DFT results

MoCl4 adsorbed on Mo(321) by detailed balance with unit sticking on RPBE//rev-vdW-DF2 (remark: the same calculation in rev-vdW-DF2 missed its lab check on binding energies; some starts fell apart, so it may be short-lived) => common logarithm of the desorption rate coefficient k$_{des}$ in s⁻¹ at 200 °C -22.4, common logarithm of the desorption rate coefficient k$_{des}$ in s⁻¹ at 300 °C -15.4, common logarithm of the desorption rate coefficient k$_{des}$ in s⁻¹ at 400 °C -10.5